Computed values

isolated neutral Fe–Cd atom pair, most stable electronic state found within the spin-unrestricted approach
functional: scalar-relativistic Hartree-Fock
remark: unlike r2SCAN's
excess of α over β electrons at an interatomic distance of 0.6 Å: 2
excess of α over β electrons at an interatomic distance of 0.7 Å: 2
excess of α over β electrons at an interatomic distance of 0.8 Å: 2
excess of α over β electrons at an interatomic distance of 0.9 Å: 2
excess of α over β electrons at an interatomic distance of 1.3 Å: 6
excess of α over β electrons at an interatomic distance of 1.4 Å: 6

an isolated pair of neutral Al and Kr atoms, lowest electronic state found, spin-unrestricted
functional: scalar-relativistic r²SCAN
excess of α over β electrons at an interatomic distance of 3 Å: 1
excess of α over β electrons at an interatomic distance of 3.25 Å: 1

isolated neutral Cr–Te atom pair, most stable electronic state found within the spin-unrestricted approach
functional: scalar-relativistic Hartree-Fock
remark: unlike r2SCAN's
excess of α over β electrons at an interatomic distance of 0.3 Å: 2
excess of α over β electrons at an interatomic distance of 0.45 Å: 2
excess of α over β electrons at an interatomic distance of 1.2 Å: 6
excess of α over β electrons at an interatomic distance of 1.6 Å: 6

isolated neutral B–Ga atom pair, most stable electronic state found within the spin-unrestricted approach
functional: scalar-relativistic r²SCAN
remark: spin-contaminated, so the true ground state's may differ
excess of α over β electrons at an interatomic distance of 1.4 Å: 2
excess of α over β electrons at an interatomic distance of 1.5 Å: 2
excess of α over β electrons at an interatomic distance of 1.6 Å: 2
excess of α over β electrons at an interatomic distance of 1.8 Å: 2

isolated neutral Fe–Bi atom pair, most stable electronic state found within the spin-unrestricted approach
functional: scalar-relativistic MP2
remark: unlike r2SCAN's
excess of α over β electrons at an interatomic distance of 0.9 Å: 1
excess of α over β electrons at an interatomic distance of 1.3 Å: 3
excess of α over β electrons at an interatomic distance of 1.4 Å: 1
excess of α over β electrons at an interatomic distance of 1.8 Å: 5

isolated neutral Sb–Bi atom pair, most stable electronic state found within the spin-unrestricted approach
functional: scalar-relativistic LDA
remark: unlike r2SCAN's
excess of α over β electrons at an interatomic distance of 0.6 Å: 2
excess of α over β electrons at an interatomic distance of 0.7 Å: 0.00
excess of α over β electrons at an interatomic distance of 0.8 Å: 2

isolated neutral Si–Sn atom pair, most stable electronic state found within the spin-unrestricted approach
functional: scalar-relativistic LDA
remark: the basis may hold a barely bound electron too tightly; unlike r2SCAN's
excess of α over β electrons at an interatomic distance of 0.45 Å: 0.00

isolated neutral Br–Re atom pair, most stable electronic state found within the spin-unrestricted approach
functional: scalar-relativistic MP2
remark: less sure, as one determinant describes the pair poorly; unlike r2SCAN's
excess of α over β electrons at an interatomic distance of 2.2 Å: 6

an isolated pair of neutral Ge and Au atoms, lowest electronic state found, spin-unrestricted
functional: scalar-relativistic r²SCAN
excess of α over β electrons at an interatomic distance of 0.4 Å: 1
excess of α over β electrons at an interatomic distance of 0.45 Å: 1
excess of α over β electrons at an interatomic distance of 0.5 Å: 1
excess of α over β electrons at an interatomic distance of 0.6 Å: 1
excess of α over β electrons at an interatomic distance of 0.7 Å: 1
excess of α over β electrons at an interatomic distance of 0.8 Å: 1

isolated neutral H–Y atom pair, most stable electronic state found within the spin-unrestricted approach
functional: scalar-relativistic ωB97M-V
remark: unlike r2SCAN's
excess of α over β electrons at an interatomic distance of 0.05 Å: 2
excess of α over β electrons at an interatomic distance of 0.07 Å: 2
excess of α over β electrons at an interatomic distance of 0.1 Å: 2
excess of α over β electrons at an interatomic distance of 0.125 Å: 2
excess of α over β electrons at an interatomic distance of 0.15 Å: 2
excess of α over β electrons at an interatomic distance of 0.2 Å: 2

an isolated pair of neutral Co and Os atoms, lowest electronic state found, spin-unrestricted
functional: scalar-relativistic r²SCAN
excess of α over β electrons at an interatomic distance of 1.4 Å: 1
excess of α over β electrons at an interatomic distance of 1.5 Å: 5
excess of α over β electrons at an interatomic distance of 1.6 Å: 5
excess of α over β electrons at an interatomic distance of 1.8 Å: 5
excess of α over β electrons at an interatomic distance of 2 Å: 5

an isolated pair of neutral Ni and Hf atoms, lowest electronic state found, spin-unrestricted
functional: scalar-relativistic MP2
remark: less sure, as one determinant describes the pair poorly; unlike r2SCAN's
excess of α over β electrons at an interatomic distance of 2 Å: 2

isolated neutral Mg–Mo atom pair, most stable electronic state found within the spin-unrestricted approach
functional: scalar-relativistic ωB97M-V
remark: unlike r2SCAN's
excess of α over β electrons at an interatomic distance of 0.45 Å: 0.00
excess of α over β electrons at an interatomic distance of 1.6 Å: 2
excess of α over β electrons at an interatomic distance of 2 Å: 6

an isolated pair of neutral F and W atoms, lowest electronic state found, spin-unrestricted
functional: scalar-relativistic MP2
remark: unlike r2SCAN's
excess of α over β electrons at an interatomic distance of 1.6 Å: 3

isolated neutral Mg–P atom pair, most stable electronic state found within the spin-unrestricted approach
functional: scalar-relativistic ωB97M-V
remark: unlike r2SCAN's
excess of α over β electrons at an interatomic distance of 0.15 Å: 1

isolated neutral He–Sr atom pair, most stable electronic state found within the spin-unrestricted approach
functional: scalar-relativistic CCSD(T)
remark: unlike r2SCAN's
excess of α over β electrons at an interatomic distance of 0.07 Å: 2
excess of α over β electrons at an interatomic distance of 0.1 Å: 0.00
excess of α over β electrons at an interatomic distance of 0.125 Å: 0.00
excess of α over β electrons at an interatomic distance of 0.15 Å: 0.00
excess of α over β electrons at an interatomic distance of 0.4 Å: 0.00
excess of α over β electrons at an interatomic distance of 0.45 Å: 0.00

an isolated pair of neutral Al and Nb atoms, lowest electronic state found, spin-unrestricted
functional: scalar-relativistic LDA
remark: unlike r2SCAN's
excess of α over β electrons at an interatomic distance of 2 Å: 4

isolated neutral Ge–Mo atom pair, most stable electronic state found within the spin-unrestricted approach
functional: scalar-relativistic r²SCAN
excess of α over β electrons at an interatomic distance of 0.7 Å: 0.00
excess of α over β electrons at an interatomic distance of 0.8 Å: 0.00
excess of α over β electrons at an interatomic distance of 0.9 Å: 0.00
excess of α over β electrons at an interatomic distance of 1 Å: 0.00
excess of α over β electrons at an interatomic distance of 1.1 Å: 0.00
excess of α over β electrons at an interatomic distance of 1.2 Å: 2

isolated neutral Ne–I atom pair, most stable electronic state found within the spin-unrestricted approach
functional: scalar-relativistic r²SCAN
excess of α over β electrons at an interatomic distance of 1.8 Å: 1
excess of α over β electrons at an interatomic distance of 2 Å: 1
excess of α over β electrons at an interatomic distance of 2.2 Å: 1
excess of α over β electrons at an interatomic distance of 2.4 Å: 1
excess of α over β electrons at an interatomic distance of 2.6 Å: 1
excess of α over β electrons at an interatomic distance of 2.8 Å: 1

isolated neutral Li–Be atom pair, most stable electronic state found within the spin-unrestricted approach
functional: scalar-relativistic r²SCAN
excess of α over β electrons at an interatomic distance of 0.6 Å: 3
excess of α over β electrons at an interatomic distance of 0.7 Å: 3
excess of α over β electrons at an interatomic distance of 0.8 Å: 3
excess of α over β electrons at an interatomic distance of 0.9 Å: 3
excess of α over β electrons at an interatomic distance of 1 Å: 3
excess of α over β electrons at an interatomic distance of 1.1 Å: 3

isolated neutral Ca–Rh atom pair, most stable electronic state found within the spin-unrestricted approach
functional: scalar-relativistic Hartree-Fock
remark: unlike r2SCAN's
excess of α over β electrons at an interatomic distance of 0.4 Å: 1

isolated neutral Rb–Ru atom pair, most stable electronic state found within the spin-unrestricted approach
functional: scalar-relativistic CCSD(T)
remark: unlike r2SCAN's
excess of α over β electrons at an interatomic distance of 2.2 Å: 1

an isolated pair of neutral I and Au atoms, lowest electronic state found, spin-unrestricted
functional: scalar-relativistic ωB97M-V
remark: unlike r2SCAN's
excess of α over β electrons at an interatomic distance of 0.6 Å: 2
excess of α over β electrons at an interatomic distance of 0.7 Å: 2
excess of α over β electrons at an interatomic distance of 0.9 Å: 2

isolated neutral K–Cr atom pair, most stable electronic state found within the spin-unrestricted approach
functional: scalar-relativistic CCSD(T)
remark: unlike r2SCAN's
excess of α over β electrons at an interatomic distance of 1.4 Å: 5